r2SCAN+D3(BJ) gives GaAl3P2Sb2 [Amm2] (remark: doubtful) an electron effective mass of 0.19 m_0.